Computed values

Q: What does LDA give for Hf3S2SeTe3 [R3] (-1% biaxial strain in the (0001) plane)?
A: The DOS near EF (about ±0.2 eV) is 0.236 states/eV per atom.